First-principles data

ZnTi(BO3)2 (P2_1/c, #14), N_{O}, 4e site (0.48, 0.54, 0.76)
functional: r²SCAN with HSE06 band edges
number of unpaired electrons in the +1 charge state: 2
number of unpaired electrons in the 0 charge state: 1
number of unpaired electrons in the -1 charge state: 0.00

zinc-blende BN, migration of the Li interstitial, charge state +1
functional: CCSD(T) embedded in RPA+
remark: this method missed its lab check
barrier to long-range migration in 3D: 1.84 eV

scandium palladium germanide (ScPdGe) (P-62m, #189), (11-21) facet, top layer 2 Ge, then 2 Sc
functional: DFT (r2SCAN)
workfunction: 4.31 eV

MgNiO2 (I41/amd), (100) surface, ending in MgNiO2 over MgNiO2, from the bulk band edges
functional: hybrid DFT (HSE06)
CBM depth below vacuum: 0.75 eV